Relaxed structures from a DFT study of interstitial C at the threading edge (a-type) dislocation in SiC (P63mc)

They can include metastable forms and reference structures, such as a clean host or a free molecule. Learned potentials proposed many of the starting structures, and made any amorphous part.

The defect in the perfect supercell (C241Si240, charge -1, net moment 1 μB), relaxed in r2SCAN:
481
Lattice="15.3883 -15.992 0 15.3883 15.992 0 0 0 10.0766" pbc="T T T"
Si 17.005 -13.087 0.047
Si 18.508 -10.566 0.006
Si 13.846 -7.983 -0.001
Si 16.926 -7.974 0
Si 20.02 -7.959 0.001
Si 23.082 -7.992 -0.001
Si 15.386 -5.32 0
Si 18.465 -5.318 0
Si 21.547 -5.316 0.001
Si 24.615 -5.333 0
Si 16.925 -2.659 0
Si 20.003 -2.658 0
Si 23.079 -2.66 0.001
Si 26.146 -2.673 0.001
Si 15.388 0.003 -0.001
Si 18.465 0.004 -0.001
Si 21.541 0.003 0
Si 24.614 0 0
Si 20.006 2.666 -0.001
Si 23.085 2.665 -0.001
Si 10.763 7.983 0
Si 12.29 10.627 0.001
Si 13.794 13.242 0.007
Si 15.238 15.804 0.049
C 13.848 -13.325 1.882
C 16.924 -13.285 1.909
C 12.313 -10.66 1.888
C 15.386 -10.642 1.888
C 18.472 -10.627 1.895
C 7.698 -8 1.888
C 10.774 -7.996 1.888
C 13.848 -7.986 1.888
C 16.927 -7.979 1.89
C 20.007 -7.977 1.891
C 23.079 -7.994 1.889
C 6.16 -5.338 1.887
C 9.236 -5.333 1.887
C 12.31 -5.326 1.888
C 15.387 -5.321 1.889
C 18.465 -5.319 1.889
C 21.542 -5.321 1.89
C 24.614 -5.333 1.89
C 4.623 -2.677 1.885
C 7.699 -2.67 1.886
C 10.773 -2.665 1.887
C 13.849 -2.66 1.888
C 16.925 -2.658 1.888
C 20.002 -2.659 1.889
C 23.077 -2.662 1.889
C 26.149 -2.672 1.891
C 3.063 0.003 1.858
C 6.162 -0.004 1.884
C 9.236 -0.001 1.886
C 12.311 0.001 1.887
C 15.388 0.004 1.888
C 18.464 0.004 1.888
C 21.541 0.003 1.889
C 24.615 0 1.889
C 27.685 -0.007 1.889
C 30.74 -0.021 1.912
C 4.615 2.671 1.879
C 7.692 2.664 1.886
C 10.77 2.664 1.887
C 13.848 2.666 1.888
C 16.927 2.667 1.888
C 20.005 2.667 1.888
C 23.083 2.666 1.888
C 26.161 2.664 1.888
C 6.154 5.336 1.887
C 9.229 5.328 1.888
C 12.307 5.328 1.888
C 15.387 5.329 1.888
C 18.466 5.33 1.888
C 21.545 5.329 1.888
C 24.624 5.329 1.888
C 10.764 7.989 1.889
C 13.845 7.99 1.888
C 16.926 7.992 1.888
C 20.006 7.992 1.887
C 12.297 10.647 1.891
C 15.383 10.653 1.888
C 18.466 10.656 1.886
C 13.825 13.302 1.897
C 16.921 13.318 1.881
Si 15.385 -14.215 2.501
Si 13.855 -11.548 2.518
Si 16.929 -11.516 2.535
Si 9.236 -8.886 2.519
Si 12.314 -8.883 2.519
Si 15.388 -8.872 2.521
Si 18.468 -8.864 2.528
Si 21.539 -8.88 2.52
Si 7.697 -6.222 2.518
Si 10.774 -6.219 2.518
Si 13.849 -6.212 2.52
Si 16.926 -6.208 2.521
Si 20.004 -6.207 2.522
Si 23.077 -6.218 2.521
Si 6.158 -3.558 2.519
Si 9.234 -3.555 2.518
Si 12.31 -3.551 2.519
Si 24.614 -3.556 2.522
Si 15.387 -3.547 2.52
Si 18.464 -3.546 2.52
Si 21.541 -3.548 2.521
Si 1.53 -0.893 2.502
Si 4.611 -0.89 2.499
Si 7.694 -0.892 2.518
Si 10.771 -0.888 2.518
Si 13.848 -0.885 2.519
Si 16.926 -0.883 2.519
Si 20.003 -0.883 2.52
Si 23.079 -0.886 2.521
Si 26.152 -0.893 2.522
Si 29.212 -0.909 2.538
Si 3.073 1.782 2.498
Si 6.148 1.775 2.514
Si 9.228 1.776 2.517
Si 12.308 1.778 2.518
Si 15.387 1.779 2.519
Si 18.466 1.78 2.519
Si 21.544 1.779 2.519
Si 24.623 1.777 2.52
Si 27.702 1.772 2.518
Si 4.611 4.448 2.517
Si 7.688 4.44 2.518
Si 10.767 4.44 2.518
Si 13.847 4.442 2.519
Si 16.926 4.443 2.519
Si 20.006 4.443 2.519
Si 23.085 4.442 2.519
Si 26.165 4.44 2.519
Si 9.226 7.104 2.52
Si 12.306 7.104 2.519
Si 15.386 7.107 2.519
Si 18.466 7.108 2.518
Si 21.546 7.107 2.518
Si 10.762 9.765 2.522
Si 13.844 9.768 2.52
Si 16.925 9.772 2.518
Si 20.005 9.772 2.518
Si 12.296 12.424 2.528
Si 15.381 12.434 2.518
Si 18.463 12.438 2.514
C 15.385 -14.215 4.393
C 13.853 -11.548 4.414
C 16.928 -11.525 4.413
C 9.236 -8.886 4.413
C 12.313 -8.883 4.414
C 15.388 -8.873 4.415
C 18.466 -8.867 4.418
C 21.539 -8.881 4.415
C 7.698 -6.223 4.412
C 10.775 -6.219 4.413
C 13.85 -6.212 4.414
C 16.926 -6.208 4.415
C 20.003 -6.208 4.415
C 23.076 -6.218 4.415
C 6.16 -3.56 4.411
C 9.236 -3.556 4.412
C 12.312 -3.551 4.413
C 24.613 -3.556 4.416
C 15.388 -3.547 4.414
C 18.464 -3.545 4.414
C 21.54 -3.548 4.415
C 1.534 -0.891 4.4
C 4.62 -0.895 4.391
C 7.697 -0.892 4.411
C 10.773 -0.888 4.412
C 13.85 -0.885 4.413
C 16.926 -0.883 4.414
C 20.003 -0.883 4.414
C 23.078 -0.886 4.415
C 26.152 -0.893 4.416
C 29.219 -0.904 4.417
C 3.072 1.778 4.397
C 6.15 1.776 4.411
C 9.23 1.776 4.412
C 12.309 1.778 4.413
C 15.387 1.78 4.413
C 18.465 1.78 4.414
C 21.544 1.779 4.414
C 24.622 1.777 4.414
C 27.7 1.773 4.415
C 4.612 4.446 4.413
C 7.689 4.442 4.413
C 10.768 4.441 4.413
C 13.847 4.442 4.413
C 16.926 4.443 4.413
C 20.005 4.443 4.413
C 23.084 4.442 4.414
C 26.163 4.441 4.414
C 9.226 7.105 4.414
C 12.306 7.105 4.414
C 15.386 7.106 4.414
C 18.466 7.107 4.413
C 21.545 7.107 4.413
C 10.762 9.766 4.415
C 13.844 9.769 4.415
C 16.924 9.771 4.413
C 20.005 9.771 4.412
C 12.297 12.427 4.419
C 15.382 12.434 4.414
C 18.463 12.436 4.411
Si 13.857 -13.331 5.038
Si 16.919 -13.316 5.023
Si 12.316 -10.662 5.038
Si 15.391 -10.652 5.043
Si 18.465 -10.649 5.044
Si 7.697 -7.998 5.037
Si 10.775 -7.997 5.037
Si 13.851 -7.99 5.038
Si 16.927 -7.986 5.04
Si 20.003 -7.986 5.04
Si 23.076 -7.996 5.039
Si 6.158 -5.333 5.036
Si 9.235 -5.332 5.036
Si 12.311 -5.328 5.037
Si 15.387 -5.324 5.038
Si 18.464 -5.322 5.039
Si 21.541 -5.325 5.039
Si 24.615 -5.333 5.039
Si 4.617 -2.667 5.032
Si 7.695 -2.668 5.036
Si 10.772 -2.665 5.036
Si 13.848 -2.661 5.037
Si 16.926 -2.659 5.038
Si 20.003 -2.66 5.039
Si 23.079 -2.663 5.039
Si 26.153 -2.67 5.041
Si 3.082 -0.006 5.02
Si 6.152 -0.003 5.032
Si 9.231 -0.002 5.036
Si 12.309 0.001 5.037
Si 15.387 0.004 5.037
Si 18.465 0.004 5.038
Si 21.542 0.003 5.038
Si 24.619 -0.001 5.039
Si 27.695 -0.007 5.044
Si 30.765 -0.001 5.027
Si 4.604 2.663 5.039
Si 7.686 2.663 5.036
Si 10.767 2.664 5.037
Si 13.847 2.666 5.037
Si 16.926 2.668 5.037
Si 20.005 2.668 5.037
Si 23.085 2.666 5.038
Si 26.165 2.663 5.039
Si 6.148 5.331 5.038
Si 9.226 5.328 5.037
Si 12.306 5.329 5.037
Si 15.386 5.331 5.037
Si 18.466 5.332 5.037
Si 21.546 5.331 5.037
Si 24.626 5.329 5.037
Si 10.764 7.991 5.038
Si 13.845 7.994 5.038
Si 16.925 7.997 5.037
Si 20.006 7.997 5.037
Si 12.302 10.654 5.04
Si 15.384 10.661 5.039
Si 18.464 10.663 5.037
Si 13.84 13.318 5.045
Si 16.922 13.332 5.04
C 13.848 -13.325 6.93
C 16.911 -13.312 6.886
C 12.313 -10.66 6.927
C 15.387 -10.648 6.929
C 18.468 -10.647 6.925
C 7.698 -8 6.925
C 10.774 -7.996 6.926
C 13.849 -7.987 6.926
C 16.927 -7.982 6.927
C 20.006 -7.982 6.926
C 23.079 -7.994 6.927
C 6.161 -5.34 6.923
C 9.236 -5.333 6.925
C 12.311 -5.327 6.926
C 15.387 -5.322 6.926
C 18.465 -5.32 6.927
C 21.542 -5.323 6.927
C 24.615 -5.333 6.928
C 4.623 -2.678 6.918
C 7.699 -2.67 6.923
C 10.774 -2.665 6.925
C 13.849 -2.661 6.926
C 16.926 -2.659 6.926
C 20.003 -2.659 6.927
C 23.078 -2.662 6.927
C 26.151 -2.671 6.928
C 3.119 -0.028 6.885
C 6.163 -0.004 6.919
C 9.238 -0.001 6.923
C 12.312 0.001 6.925
C 15.388 0.003 6.926
C 18.465 0.004 6.926
C 21.541 0.003 6.927
C 24.617 0 6.927
C 27.691 -0.005 6.931
C 30.762 0.006 6.893
C 4.608 2.667 6.931
C 7.691 2.664 6.924
C 10.77 2.665 6.925
C 13.848 2.666 6.926
C 16.927 2.667 6.926
C 20.005 2.667 6.926
C 23.083 2.666 6.927
C 26.161 2.664 6.927
C 6.152 5.334 6.927
C 9.229 5.329 6.925
C 12.308 5.328 6.926
C 15.387 5.329 6.926
C 18.466 5.33 6.926
C 21.545 5.33 6.926
C 24.624 5.329 6.926
C 10.765 7.99 6.926
C 13.846 7.991 6.927
C 16.926 7.992 6.926
C 20.006 7.993 6.925
C 12.301 10.65 6.926
C 15.384 10.655 6.927
C 18.465 10.657 6.925
C 13.841 13.315 6.927
C 16.921 13.326 6.932
Si 15.401 -12.438 7.547
Si 1.609 0.852 7.549
Si 12.317 -12.441 7.558
Si 18.449 -12.438 7.571
Si 10.776 -9.774 7.557
Si 13.852 -9.767 7.557
Si 16.931 -9.763 7.557
Si 20.004 -9.76 7.558
Si 9.235 -7.11 7.556
Si 12.311 -7.104 7.557
Si 15.388 -7.1 7.558
Si 18.466 -7.098 7.558
Si 21.544 -7.099 7.559
Si 4.621 -4.448 7.553
Si 7.696 -4.446 7.555
Si 10.772 -4.441 7.556
Si 13.848 -4.437 7.557
Si 16.926 -4.435 7.558
Si 20.004 -4.435 7.558
Si 23.081 -4.438 7.559
Si 26.155 -4.447 7.559
Si 3.079 -1.781 7.56
Si 6.155 -1.78 7.552
Si 9.233 -1.778 7.555
Si 12.31 -1.775 7.556
Si 15.387 -1.773 7.557
Si 18.465 -1.772 7.558
Si 21.542 -1.773 7.558
Si 24.619 -1.777 7.559
Si 27.697 -1.785 7.558
Si 4.612 0.885 7.559
Si 7.694 0.884 7.553
Si 10.771 0.888 7.556
Si 13.849 0.89 7.557
Si 16.926 0.891 7.557
Si 20.004 0.891 7.558
Si 23.082 0.889 7.558
Si 26.16 0.885 7.558
Si 29.249 0.879 7.55
Si 6.147 3.553 7.558
Si 9.227 3.551 7.556
Si 12.307 3.552 7.557
Si 15.387 3.554 7.557
Si 18.466 3.555 7.557
Si 21.545 3.554 7.557
Si 24.625 3.552 7.557
Si 7.69 6.219 7.558
Si 10.766 6.214 7.557
Si 13.847 6.216 7.557
Si 16.926 6.218 7.557
Si 20.006 6.218 7.557
Si 23.086 6.216 7.557
Si 9.229 8.882 7.558
Si 12.304 8.876 7.558
Si 15.386 8.881 7.557
Si 18.466 8.883 7.556
Si 21.547 8.879 7.556
Si 13.84 11.54 7.559
Si 16.924 11.55 7.559
Si 15.383 14.226 7.572
C 1.36 0.174 9.3
C 2.045 1.427 9.279
C 4.633 -4.478 9.448
C 3.131 -1.854 9.447
C 6.173 -1.792 9.449
C 9.24 -1.779 9.45
C 4.682 0.871 9.447
C 7.719 0.887 9.448
C 12.32 -12.443 9.452
C 15.386 -12.397 9.451
C 18.547 -12.274 9.46
C 10.775 -9.775 9.452
C 13.842 -9.752 9.451
C 16.93 -9.739 9.454
C 20.04 -9.709 9.451
C 9.236 -7.112 9.451
C 12.308 -7.099 9.452
C 15.384 -7.092 9.453
C 18.468 -7.088 9.453
C 21.555 -7.082 9.453
C 7.7 -4.451 9.45
C 26.15 -4.452 9.454
C 10.773 -4.441 9.451
C 13.847 -4.435 9.452
C 16.925 -4.432 9.453
C 20.004 -4.432 9.453
C 23.082 -4.434 9.453
C 12.312 -1.775 9.451
C 15.387 -1.772 9.452
C 18.464 -1.771 9.452
C 21.54 -1.772 9.453
C 24.612 -1.776 9.454
C 27.678 -1.795 9.455
C 10.78 0.888 9.45
C 13.852 0.889 9.451
C 16.927 0.89 9.452
C 20.003 0.891 9.452
C 23.077 0.89 9.453
C 26.146 0.886 9.452
C 29.216 0.87 9.453
C 6.166 3.561 9.451
C 9.236 3.552 9.451
C 12.311 3.551 9.451
C 15.388 3.552 9.451
C 18.466 3.552 9.452
C 21.545 3.552 9.452
C 24.625 3.552 9.452
C 7.699 6.224 9.452
C 10.768 6.21 9.452
C 13.848 6.211 9.452
C 16.927 6.213 9.451
C 20.007 6.213 9.451
C 23.087 6.213 9.451
C 9.231 8.883 9.453
C 12.297 8.859 9.452
C 15.385 8.869 9.452
C 18.467 8.872 9.451
C 21.551 8.869 9.451
C 13.815 11.485 9.452
C 16.926 11.525 9.451
C 15.295 14.062 9.461
Si 3.116 -0.046 10.039
Si 13.87 -13.337 10.073
Si 12.316 -10.663 10.075
Si 15.382 -10.629 10.074
Si 7.699 -8.004 10.075
Si 10.774 -7.997 10.075
Si 6.164 -5.348 10.074
Si 9.236 -5.334 10.074
Si 12.309 -5.326 10.075
Si 4.644 -2.705 10.073
Si 7.702 -2.672 10.073
Si 10.773 -2.664 10.074
Si 13.848 -2.661 10.075
Si 6.188 -0.01 10.072
Si 9.243 -0.001 10.073
Si 12.313 0.001 10.075
Si 27.678 -0.01 10.075
Si 4.614 2.674 10.063
Si 7.695 2.664 10.072
Si 10.771 2.664 10.074
Si 13.849 2.665 10.075
Si 16.927 2.666 10.075
Si 26.167 2.663 10.075
Si 6.158 5.34 10.073
Si 9.23 5.327 10.075
Si 12.308 5.326 10.075
Si 15.387 5.328 10.075
Si 18.467 5.329 10.075
Si 21.546 5.328 10.075
Si 24.626 5.327 10.075
Si 13.845 7.987 10.075
Si 16.927 7.99 10.075
Si 20.007 7.99 10.074
Si 15.382 10.646 10.074
Si 18.468 10.65 10.072
Si 16.921 13.311 10.065

The defect in the perfect supercell (C241Si240, charge -1, net moment 1 μB), relaxed in r2SCAN:
481
Lattice="15.3883 -15.992 0 15.3883 15.992 0 0 0 10.0766" pbc="T T T"
Si 7.7 -7.996 0.001
Si 6.158 -5.333 0.005
Si 9.232 -5.324 0.001
Si 21.554 -5.324 0.001
Si 24.629 -5.333 0.005
Si 4.606 -2.668 0.005
Si 7.688 -2.663 0.002
Si 10.77 -2.662 0
Si 20.017 -2.662 0
Si 23.099 -2.663 0.002
Si 26.18 -2.668 0.005
Si 6.148 0.001 -0.001
Si 9.229 0 0
Si 12.311 -0.001 0.001
Si 15.393 -0.002 0.001
Si 18.476 -0.001 0.001
Si 21.558 0 0
Si 24.639 0.001 -0.001
Si 10.77 2.659 0.002
Si 13.852 2.658 0.003
Si 16.934 2.658 0.003
Si 20.016 2.659 0.002
Si 9.231 5.322 0.002
Si 12.311 5.317 0.005
Si 15.393 5.316 0.006
Si 18.476 5.317 0.005
Si 21.555 5.322 0.002
Si 7.699 7.996 0.001
Si 10.769 7.976 0.007
Si 13.851 7.973 0.01
Si 16.936 7.973 0.01
Si 20.018 7.976 0.007
Si 12.301 10.621 0.017
Si 15.393 10.626 0.013
Si 18.485 10.621 0.017
Si 13.832 13.236 0.077
Si 16.955 13.236 0.077
C 15.393 15.98 1.81
C 13.85 -13.302 1.865
C 16.937 -13.302 1.865
C 12.314 -10.643 1.879
C 15.393 -10.639 1.871
C 18.473 -10.643 1.879
C 7.701 -7.996 1.89
C 10.774 -7.984 1.885
C 13.853 -7.979 1.881
C 16.933 -7.98 1.881
C 20.012 -7.984 1.885
C 6.16 -5.334 1.894
C 9.235 -5.325 1.889
C 12.313 -5.32 1.886
C 15.393 -5.319 1.885
C 18.474 -5.32 1.886
C 21.552 -5.325 1.889
C 24.626 -5.335 1.894
C 4.618 -2.672 1.896
C 7.693 -2.664 1.891
C 10.772 -2.661 1.889
C 13.853 -2.659 1.888
C 16.934 -2.659 1.888
C 20.015 -2.661 1.889
C 23.093 -2.664 1.891
C 26.168 -2.672 1.896
C 3.073 0.001 1.882
C 6.151 0 1.888
C 9.23 0 1.889
C 12.312 0 1.889
C 15.393 0 1.889
C 18.475 0 1.889
C 21.556 0 1.889
C 24.636 0 1.888
C 27.713 0.001 1.882
C 4.616 2.671 1.881
C 7.692 2.664 1.888
C 10.771 2.661 1.89
C 13.852 2.66 1.891
C 16.934 2.66 1.891
C 20.015 2.661 1.89
C 23.095 2.664 1.888
C 26.171 2.671 1.881
C 6.157 5.335 1.886
C 9.232 5.324 1.891
C 12.312 5.321 1.893
C 15.393 5.32 1.895
C 18.475 5.321 1.893
C 21.555 5.324 1.891
C 24.629 5.335 1.886
C 7.698 7.996 1.89
C 10.77 7.982 1.896
C 13.852 7.98 1.899
C 16.935 7.98 1.899
C 20.016 7.982 1.896
C 12.307 10.641 1.906
C 15.393 10.64 1.903
C 18.48 10.641 1.906
C 13.832 13.291 1.944
C 16.955 13.291 1.944
Si 15.393 -14.224 2.443
Si 13.857 -11.533 2.503
Si 16.929 -11.533 2.502
Si 9.241 -8.881 2.518
Si 12.315 -8.871 2.513
Si 15.393 -8.869 2.509
Si 18.471 -8.871 2.513
Si 21.545 -8.881 2.518
Si 7.699 -6.218 2.522
Si 10.774 -6.21 2.518
Si 13.853 -6.207 2.515
Si 16.933 -6.207 2.515
Si 20.012 -6.21 2.518
Si 23.088 -6.219 2.522
Si 6.155 -3.554 2.525
Si 24.632 -3.554 2.525
Si 9.232 -3.549 2.521
Si 12.312 -3.546 2.518
Si 15.393 -3.545 2.518
Si 18.475 -3.546 2.518
Si 21.555 -3.549 2.521
Si 1.516 -0.888 2.492
Si 4.604 -0.889 2.519
Si 7.687 -0.887 2.52
Si 10.77 -0.886 2.52
Si 13.852 -0.885 2.52
Si 16.935 -0.885 2.52
Si 20.017 -0.886 2.52
Si 23.099 -0.887 2.52
Si 26.182 -0.889 2.519
Si 29.27 -0.888 2.493
Si 3.069 1.78 2.505
Si 6.148 1.777 2.516
Si 9.229 1.776 2.52
Si 12.311 1.775 2.521
Si 15.393 1.775 2.522
Si 18.476 1.775 2.521
Si 21.558 1.776 2.52
Si 24.639 1.777 2.516
Si 27.718 1.781 2.505
Si 4.614 4.447 2.513
Si 7.691 4.44 2.519
Si 10.77 4.437 2.522
Si 13.852 4.436 2.524
Si 16.934 4.436 2.524
Si 20.016 4.437 2.522
Si 23.096 4.44 2.519
Si 26.172 4.447 2.513
Si 9.231 7.1 2.523
Si 12.311 7.097 2.527
Si 15.393 7.097 2.528
Si 18.475 7.097 2.527
Si 21.555 7.1 2.523
Si 10.771 9.76 2.529
Si 13.852 9.759 2.533
Si 16.935 9.759 2.533
Si 20.016 9.76 2.53
Si 15.393 12.42 2.542
Si 12.305 12.421 2.552
Si 18.482 12.421 2.552
C 15.393 -14.153 4.33
C 13.852 -11.511 4.393
C 16.934 -11.511 4.393
C 9.241 -8.879 4.413
C 12.313 -8.861 4.406
C 15.393 -8.857 4.403
C 18.473 -8.861 4.406
C 21.546 -8.879 4.413
C 7.7 -6.218 4.417
C 10.774 -6.206 4.412
C 13.853 -6.2 4.409
C 16.933 -6.2 4.409
C 20.012 -6.206 4.412
C 23.087 -6.218 4.417
C 6.155 -3.556 4.421
C 24.631 -3.556 4.421
C 9.232 -3.547 4.415
C 12.312 -3.543 4.413
C 15.393 -3.541 4.412
C 18.474 -3.543 4.413
C 21.554 -3.547 4.415
C 1.534 -0.897 4.413
C 4.61 -0.891 4.415
C 7.69 -0.887 4.415
C 10.771 -0.884 4.415
C 13.852 -0.883 4.414
C 16.934 -0.883 4.414
C 20.016 -0.884 4.415
C 23.097 -0.887 4.415
C 26.177 -0.891 4.415
C 29.253 -0.897 4.413
C 3.074 1.785 4.403
C 6.151 1.778 4.411
C 9.23 1.777 4.415
C 12.312 1.777 4.416
C 15.393 1.777 4.416
C 18.475 1.776 4.416
C 21.556 1.777 4.414
C 24.636 1.778 4.411
C 27.713 1.785 4.403
C 7.692 4.441 4.413
C 10.771 4.437 4.417
C 13.852 4.436 4.419
C 16.934 4.436 4.419
C 20.016 4.437 4.417
C 23.095 4.441 4.413
C 4.616 4.451 4.408
C 26.17 4.451 4.408
C 9.231 7.1 4.417
C 12.311 7.096 4.421
C 15.393 7.096 4.423
C 18.476 7.096 4.421
C 21.555 7.1 4.417
C 10.769 9.758 4.422
C 13.851 9.756 4.428
C 16.935 9.756 4.428
C 20.017 9.758 4.422
C 12.309 12.419 4.438
C 15.393 12.411 4.433
C 18.477 12.419 4.438
Si 15.393 -15.92 4.951
Si 13.858 -13.289 5.008
Si 16.928 -13.289 5.008
Si 12.315 -10.637 5.028
Si 15.393 -10.634 5.023
Si 18.471 -10.637 5.028
Si 7.702 -7.996 5.04
Si 10.775 -7.982 5.035
Si 13.853 -7.977 5.03
Si 16.933 -7.977 5.03
Si 20.011 -7.982 5.035
Si 6.16 -5.333 5.044
Si 9.234 -5.323 5.039
Si 12.313 -5.319 5.035
Si 15.393 -5.317 5.034
Si 18.474 -5.319 5.035
Si 21.552 -5.323 5.039
Si 24.627 -5.333 5.044
Si 7.69 -2.663 5.041
Si 10.771 -2.66 5.038
Si 13.852 -2.658 5.037
Si 16.934 -2.658 5.037
Si 20.016 -2.66 5.038
Si 23.096 -2.663 5.041
Si 3.062 0.001 5.032
Si 6.144 0 5.037
Si 9.227 0.001 5.039
Si 12.31 0.001 5.039
Si 15.393 0.002 5.039
Si 18.476 0.001 5.039
Si 21.559 0.001 5.039
Si 24.642 0 5.036
Si 27.725 0.001 5.032
Si 4.609 2.67 5.032
Si 7.688 2.663 5.037
Si 10.769 2.662 5.04
Si 13.852 2.661 5.041
Si 16.935 2.661 5.041
Si 20.017 2.662 5.04
Si 23.099 2.663 5.037
Si 26.178 2.67 5.032
Si 6.154 5.334 5.036
Si 9.23 5.325 5.04
Si 12.311 5.322 5.043
Si 15.393 5.321 5.044
Si 18.476 5.322 5.043
Si 21.557 5.325 5.04
Si 24.633 5.334 5.036
Si 7.696 7.996 5.04
Si 10.77 7.984 5.044
Si 13.851 7.982 5.048
Si 16.935 7.982 5.048
Si 20.017 7.984 5.044
Si 4.612 -2.666 5.052
Si 26.174 -2.666 5.052
Si 12.309 10.642 5.051
Si 15.393 10.641 5.058
Si 18.478 10.642 5.051
Si 13.863 13.31 5.05
Si 16.923 13.31 5.05
C 15.394 -15.523 6.738
C 13.811 -13.199 6.893
C 16.976 -13.199 6.893
C 12.297 -10.606 6.915
C 15.393 -10.612 6.912
C 18.489 -10.606 6.915
C 7.7 -7.995 6.928
C 10.768 -7.971 6.923
C 13.851 -7.968 6.919
C 16.935 -7.968 6.919
C 20.018 -7.971 6.923
C 6.16 -5.334 6.932
C 9.232 -5.32 6.927
C 12.312 -5.315 6.924
C 15.393 -5.314 6.923
C 18.475 -5.316 6.924
C 21.554 -5.32 6.927
C 24.627 -5.334 6.932
C 4.605 -2.665 6.94
C 7.688 -2.662 6.93
C 10.77 -2.659 6.927
C 13.852 -2.658 6.926
C 16.934 -2.658 6.926
C 20.016 -2.659 6.927
C 23.098 -2.662 6.93
C 26.182 -2.666 6.94
C 3.054 0.006 6.919
C 6.146 0.001 6.926
C 9.229 0 6.927
C 12.311 0 6.928
C 15.393 0 6.928
C 18.476 0 6.928
C 21.558 0 6.927
C 24.64 0.001 6.926
C 27.733 0.006 6.919
C 4.619 2.677 6.921
C 7.693 2.663 6.925
C 10.771 2.66 6.928
C 13.852 2.658 6.93
C 16.934 2.658 6.93
C 20.015 2.66 6.928
C 23.093 2.663 6.925
C 26.167 2.677 6.921
C 6.16 5.338 6.924
C 9.231 5.321 6.928
C 12.311 5.316 6.932
C 15.393 5.315 6.933
C 18.476 5.316 6.932
C 21.555 5.321 6.928
C 24.627 5.338 6.924
C 7.699 7.997 6.928
C 10.765 7.971 6.932
C 13.849 7.969 6.937
C 16.937 7.969 6.937
C 20.021 7.971 6.932
C 12.289 10.604 6.936
C 15.393 10.613 6.948
C 18.497 10.604 6.936
C 13.819 13.206 6.932
C 16.966 13.206 6.932
Si 12.294 -12.373 7.545
Si 15.393 -12.387 7.536
Si 18.493 -12.373 7.544
Si 13.85 -9.743 7.547
Si 16.937 -9.743 7.547
Si 1.586 1.035 7.533
Si 29.201 1.035 7.534
Si 10.767 -9.744 7.553
Si 20.019 -9.744 7.553
Si 9.232 -7.095 7.557
Si 12.311 -7.091 7.553
Si 15.393 -7.09 7.552
Si 18.476 -7.091 7.553
Si 21.554 -7.095 7.557
Si 4.618 -4.45 7.567
Si 26.169 -4.45 7.567
Si 7.692 -4.438 7.561
Si 10.771 -4.434 7.557
Si 13.852 -4.433 7.555
Si 16.934 -4.433 7.555
Si 20.015 -4.434 7.557
Si 23.094 -4.438 7.561
Si 3.041 -1.784 7.576
Si 6.142 -1.776 7.562
Si 9.227 -1.775 7.559
Si 12.31 -1.774 7.558
Si 15.393 -1.774 7.558
Si 18.476 -1.774 7.558
Si 21.559 -1.775 7.559
Si 24.644 -1.776 7.562
Si 27.746 -1.784 7.576
Si 4.602 0.891 7.554
Si 7.685 0.887 7.558
Si 10.768 0.885 7.559
Si 13.852 0.884 7.559
Si 16.935 0.884 7.559
Si 20.018 0.885 7.559
Si 23.101 0.887 7.558
Si 26.184 0.891 7.554
Si 9.23 3.546 7.559
Si 12.311 3.543 7.561
Si 15.393 3.542 7.562
Si 18.476 3.543 7.561
Si 21.557 3.547 7.559
Si 6.156 3.557 7.554
Si 24.631 3.557 7.554
Si 7.697 6.219 7.558
Si 10.768 6.202 7.562
Si 13.851 6.199 7.565
Si 16.935 6.199 7.565
Si 20.018 6.202 7.562
Si 23.089 6.219 7.558
Si 12.301 8.846 7.569
Si 15.393 8.847 7.572
Si 18.485 8.846 7.569
Si 9.238 8.879 7.562
Si 21.549 8.879 7.562
Si 13.819 11.462 7.574
Si 16.967 11.463 7.574
Si 15.393 13.793 7.733
C 15.392 15.513 7.788
C 12.304 -12.403 9.438
C 15.393 -12.411 9.434
C 18.482 -12.403 9.438
C 10.769 -9.753 9.447
C 13.851 -9.751 9.441
C 16.935 -9.751 9.441
C 20.017 -9.753 9.447
C 12.312 -7.094 9.448
C 15.393 -7.093 9.446
C 18.475 -7.094 9.448
C 4.619 0.89 9.448
C 26.168 0.89 9.448
C 1.587 0.956 9.424
C 29.199 0.956 9.425
C 6.159 3.558 9.449
C 24.628 3.558 9.449
C 9.233 -7.098 9.452
C 21.554 -7.098 9.452
C 4.619 -4.453 9.462
C 26.168 -4.453 9.462
C 7.694 -4.44 9.455
C 10.772 -4.436 9.452
C 13.853 -4.435 9.45
C 16.934 -4.435 9.45
C 20.015 -4.436 9.452
C 23.093 -4.44 9.455
C 3.056 -1.79 9.471
C 6.149 -1.778 9.457
C 9.23 -1.776 9.454
C 12.311 -1.776 9.453
C 15.393 -1.776 9.452
C 18.475 -1.776 9.453
C 21.556 -1.776 9.454
C 24.637 -1.778 9.457
C 27.73 -1.789 9.471
C 7.693 0.887 9.452
C 10.771 0.884 9.454
C 13.852 0.883 9.454
C 16.934 0.883 9.454
C 20.015 0.884 9.454
C 23.094 0.887 9.452
C 9.233 3.547 9.453
C 12.312 3.542 9.456
C 15.393 3.541 9.457
C 18.474 3.542 9.456
C 21.554 3.547 9.453
C 7.699 6.219 9.453
C 10.771 6.201 9.457
C 13.852 6.197 9.46
C 16.934 6.197 9.46
C 20.016 6.201 9.457
C 23.087 6.22 9.453
C 12.305 8.847 9.464
C 15.393 8.848 9.465
C 18.482 8.847 9.464
C 9.239 8.879 9.457
C 21.548 8.879 9.457
C 13.829 11.475 9.471
C 16.957 11.476 9.471
C 15.393 13.946 9.615
Si 15.393 15.899 9.719
Si 13.848 -13.299 10.064
Si 16.939 -13.299 10.064
Si 12.311 -10.64 10.067
Si 15.393 -10.643 10.06
Si 18.476 -10.64 10.067
Si 10.772 -7.983 10.074
Si 13.853 -7.982 10.069
Si 16.934 -7.982 10.069
Si 20.014 -7.983 10.074
Si 12.312 -5.322 10.074
Si 15.393 -5.321 10.073
Si 18.474 -5.322 10.074
Si 13.852 -2.661 10.075
Si 16.934 -2.661 10.075
Si 3.061 0.011 10.068
Si 27.725 0.012 10.068
Si 4.612 2.672 10.067
Si 7.69 2.663 10.075
Si 23.096 2.663 10.075
Si 26.174 2.672 10.067
Si 6.157 5.335 10.073
Si 24.629 5.335 10.073
